Computed values

* amorphous SiMgON (27 at.% Si, 17.2 at.% Mg, 25.1 at.% O and 30.7 at.% N): r2SCAN+rVV10 (remark: a learned potential made the glass) ρ 2.908 g/cc, Young's modulus E 155 GPa, cation coordination number (mean) 4.25, mean bond length ⟨d⟩ 1.870 Å, formation energy relative to the pure elements -1.93 eV/atom
* amorphous SiTaON (24.4 at.% Si, 11 at.% Ta, 41.4 at.% O and 23.3 at.% N): a learned potential ρ 4.385 g/cc, number density (ρ_N) 72.21 atoms/nm³, mean coordination number (CN) of cations 4.333
* amorphous silicon magnesium yttrium lanthanum oxide (Mg/(Si+Mg+Y+La) = 0.25, Y/(Si+Mg+Y+La) = 0.24, La/(Si+Mg+Y+La) = 0.15): a learned potential ρ 4.049 g/cc, number density (ρ_N) 74.84 atoms/nm³, mean coordination number (CN) of cations 5.384
* amorphous indium germanium tin oxide (Ge/(In+Ge+Sn) = 0.23, Sn/(In+Ge+Sn) = 0.13): r2SCAN+rVV10 (remark: a learned potential made the glass) ρ 6.278 g/cc, Young's modulus E 104 GPa, cation coordination number (mean) 5.42, mean bond length ⟨d⟩ 2.077 Å, formation energy relative to the pure elements -1.78 eV/atom
* Ni-Fe-B glass (25 at.% Fe and 23 at.% B, balance Ni): r2SCAN (remark: a learned potential made the glass) ρ 7.950 g/cc, average coordination number 11.9, mean bond length ⟨d⟩ 2.396 Å, formation energy relative to the pure elements -0.0659 eV/atom
* amorphous tantalum titanium oxide (Ti/(Ta+Ti) = 0.3): r2SCAN+rVV10 (remark: a learned potential made the glass) ρ 6.697 g/cc, Young's modulus E 94.3 GPa, cation coordination number (mean) 5.68, mean bond length ⟨d⟩ 1.956 Å, formation energy relative to the pure elements -3.09 eV/atom
* Fe-B-Ta-Cr glass (14 at.% B, 9 at.% Ta and 6 at.% Cr, balance Fe): r2SCAN (remark: a learned potential made the glass) ρ 8.701 g/cc, average coordination number 12.4, mean bond length ⟨d⟩ 2.552 Å, formation energy relative to the pure elements 0.0903 eV/atom
* amorphous Hf54Si35Sr11 oxynitride with 43% N: r2SCAN+rVV10 (remark: a learned potential made the glass) ρ 6.887 g/cc, Young's modulus E 118 GPa, cation coordination number (mean) 5.33, mean bond length ⟨d⟩ 2.093 Å, formation energy relative to the pure elements -2.54 eV/atom
* amorphous zirconium tantalum oxide (Ta/(Zr+Ta) = 0.28): r2SCAN+rVV10 (remark: a learned potential made the glass) ρ 6.276 g/cc, Young's modulus E 120 GPa, cation coordination number (mean) 6.38, mean bond length ⟨d⟩ 2.096 Å, formation energy relative to the pure elements -3.46 eV/atom
* amorphous W72B15Ni13: r2SCAN (remark: a learned potential made the glass) ρ 16.78 g/cc, average coordination number 12.2, mean bond length ⟨d⟩ 2.718 Å, formation energy relative to the pure elements 0.199 eV/atom
* amorphous aluminum silicon yttrium lanthanum oxide (Si/(Al+Si+Y+La) = 0.2, Y/(Al+Si+Y+La) = 0.15, La/(Al+Si+Y+La) = 0.14): r2SCAN+rVV10 (remark: a learned potential made the glass) ρ 3.899 g/cc, Young's modulus E 106 GPa, cation coordination number (mean) 5.01, mean bond length ⟨d⟩ 2.014 Å, formation energy relative to the pure elements -3.37 eV/atom
* amorphous titanium niobium oxide (Ti0.91Nb0.09O2.045): r2SCAN+rVV10 (remark: a learned potential made the glass) ρ 3.975 g/cc, Young's modulus E 110 GPa, cation coordination number (mean) 5.57, mean bond length ⟨d⟩ 1.932 Å, formation energy relative to the pure elements -3.24 eV/atom